{"formula": "tetragonal HfNbO4", "sg": "I-4m2, tetragonal", "xc": "r2SCAN", "N(E) within ~0.2 eV of E_F [states/eV per atom]": 0.835, "ħω_p (directional average) [eV]": 2.022, "ω_p (basal plane) [eV]": 2.443, "(ρλ)_avg over directions [10⁻¹⁶ Ω m²]": 19.03, "in-plane ρλ product [10⁻¹⁶ Ω m²]": 13.60}
{"formula": "tetragonal Ba3Hf2O7", "sg": "I4/mmm, tetragonal", "case": "(100) plane strained biaxially by +1.5%, remaining dimensions unchanged", "xc": "PBEsol", "static dielectric constant": 44.7}